DFT results

| Formula | Case | Method | Remark | H_rel (298 K, separated reactants as zero) [kJ/mol] |
|---|---|---|---|---|
| an intermediate of the gas-phase ligand exchange WO(CH3)2F2 + Al(CH3)3 → WO(CH3)3F + Al(CH3)2F | singlet, with both the old and the new bonds | ωB97M-V//ωB97X-D3(BJ) (ωB97X-V for some structures) | not checked against measurements | -100.2 |
| reactant complex of the gas-phase oxidative addition Ru(dmbd)(CO)2 + HF → RuH(dmbd)F(CO)2 | singlet; dmbd: 2,3-dimethylbutadiene | PBE0-D3(BJ)//ωB97X-D3(BJ) | not checked against measurements | -22.5 |
| intermediate in the gas-phase ligand-exchange reaction Ti(CH3)Cl3 + Al(C2H5)3 → Ti(C2H5)Cl3 + Al(C2H5)2(CH3) | spin singlet, original and newly formed bonds coexisting | r2SCAN-D4//ωB97X-D3(BJ) | not checked against measurements | -42.3 |
| reactant complex of the gas-phase ligand exchange SiH3N(CH3)2 + Ga(CH3)3 → SiH2(CH3)(N(CH3)2) + GaH(CH3)2 | spin-zero state | ωB97M-V//ωB97X-D3(BJ) | not checked against measurements | -69.9 |
| AlH(CH3)2·HN(CH3)2 reactant complex preceding gas-phase protolysis to AlH(N(CH3)2)(CH3) + CH4 | spin-zero state | PBE0-D3(BJ)//ωB97X-D3(BJ) | not checked against measurements | -121.5 |
| gas-phase adduct of Mo(OH)3F3 with H2O preceding protonolysis to Mo(OH)4F2 and HF | spin-zero state | ωB97M-V//ωB97X-D3(BJ) | not checked against measurements | -46.2 |
| gas-phase adduct of Ta(CH3O)5 with HCOOH preceding protonolysis to Ta(CH3O)4(HCOO) and CH3OH | spin-zero state | r2SCAN-D4//ωB97X-D3(BJ) | not checked against measurements | -38.7 |
| entrance-channel complex of the protolysis MoF5(g) + (CH3)2NNH2(g) → Mo(CH3N(CH3)NH)F4(g) + HF(g) | 2S+1 = 2 | r2SCAN-D4//ωB97X-D3(BJ) | not checked against measurements | -148.3 |